DFT results

- B2 RuV (space group Pm-3m), Li<sub>V</sub> defect, substituted fraction x = 1/16: HSE06 substitutional energy -1.5 eV
- anatase (TiO<sub>2</sub>), As<sub>O</sub> defect, substituted fraction x = 1/20: SevenNet-0 (machine-learned potential) substitutional energy 7.1 eV
- Ge<sub>2</sub>N<sub>2</sub>O (space group Cm), Zn<sub>Ge</sub> defect, substituted fraction x = 1/12: PBEsol (remark: doubtful: it relaxed to a cell whose proportions differ from the given one's by over 8%) substitutional energy 4.2 eV
- TiCs<sub>2</sub>P<sub>2</sub> (space group Ibam), Nb<sub>Ti</sub> defect, substituted fraction x = 1/6: PBEsol substitutional energy 0.9 eV
- CrS<sub>2</sub> (space group R3m), P<sub>S</sub> defect (site 1 of 2), substituted fraction x = 1/32: r2SCAN-L (remark: doubtful: it includes the strain energy of another functional's geometry) substitutional energy 1.5 eV
- ZnBeS<sub>2</sub> (space group I-42d), Ga<sub>Zn</sub> defect, substituted fraction x = 1/8: PBEsol+D3(BJ) (remark: doubtful: it includes the strain energy of another functional's geometry) substitutional energy 1.6 eV
- FrY2F7 (space group Cmmm), O substituting for F (site 2 of 3), 1 in 21: r2SCAN+D3(BJ) substitutional energy 4.1 eV
- InNiSn (space group F-43m), Cu substituting for Ni, 1 in 8: HSE06 (remark: doubtful: it includes the strain energy of another functional's geometry) substitutional energy 0.7 eV
- PdSrSi (space group P2<sub>1</sub>3), Ag<sub>Pd</sub> defect, substituted fraction x = 1/16: r2SCAN+SOC (remark: doubtful: it includes the strain energy of another functional's geometry) substitutional energy 1.5 eV
- GeBi4STe6 (space group P-3m1), Br substituting for Te (site 3 of 3), 1 in 18: optPBE-vdW (remark: doubtful: it includes the strain energy of another functional's geometry) substitutional energy -0.5 eV
- NpOI (space group P4/nmm), Te<sub>I</sub> defect, substituted fraction x = 1/8: rVV10 substitutional energy 0.4 eV
- WTiSi (space group Pnma), Nb<sub>Ti</sub> defect, substituted fraction x = 1/8: HSE06 substitutional energy 0.4 eV
- Ir<sub>7</sub>Mn<sub>4</sub>Ge<sub>6</sub> (space group Im-3m), Fe<sub>Mn</sub> defect, substituted fraction x = 1/8: r²SCAN (remark: not the ground state) substitutional energy 1.3 eV
- GaTi<sub>3</sub>N<sub>2</sub> (space group P6<sub>3</sub>/mmc), C<sub>N</sub> defect, substituted fraction x = 1/16: HSE06 substitutional energy 1.3 eV
- MgPtCu4 (space group F-43m), Ag substituting for Mg, 1 in 4: r2SCAN+SOC substitutional energy 1.2 eV
- Ir2NiCu2Al3 (space group Cmm2), Co substituting for Ni, 1 in 4: r²SCAN substitutional energy 0.2 eV